First-principles data

With evGW@r2SCAN, we obtain for CBr4 [I-42m] a calculated bandgap of 6.86 eV. Calculations on Si2H4O2SSe [#7] (at 1 GPa) with DD-RSH-CAM yield a calculated bandgap of 5.55 eV. Calculations on Ca3Ga2O6 [I4/mmm] (-1% uniaxial strain along [100]) with TASK yield a calculated bandgap of 3.12 eV. With r2SCAN0, we obtain for ZnN6 [#5] a calculated bandgap of 6.13 eV. Calculations on PdFeO2 [#166] (on the lattice of PdCoO2) with HSE yield a calculated bandgap of 0.00 eV. With BLYP, we obtain for W2V2CN3 [#65] a calculated bandgap of 0.00 eV. With r2SCAN+D3(BJ), we obtain for NbReSe4 [#6] a calculated bandgap of 0.73 eV. With HSE, we obtain for AuCu5Sn2 [#25] a calculated bandgap of 0.00 eV. Calculations on CdSnO2 [#74] with HSEsol yield a calculated bandgap of 1.29 eV. With r²SCAN, we obtain for RhSnTe [#14] (at 1 GPa) a calculated bandgap of 0.24 eV. Calculations on LiMgCoPb [#216] (on the lattice of LiMgPtPb) with GGA-PBEsol yield a calculated bandgap of 0.00 eV. Calculations on Au4InSn2Sb [#25] with HSE yield a calculated bandgap of 0.00 eV. Calculations on ZnCdSe4 [#14] (+6.75% shear strain between [001] and [010]) with HSE yield a calculated bandgap of 1.48 eV. Calculations on Hf6PdGa2 [#189] with HSE yield a calculated bandgap of 0.00 eV. Calculations on Hf2TiSe6 [#148] (on the lattice of Hf2ZrSe6) with HSE06+D3 yield a calculated bandgap of 0.99 eV. Calculations on RuNi5Cu4 [#123] with DFT-LDA yield a calculated bandgap of 0.00 eV.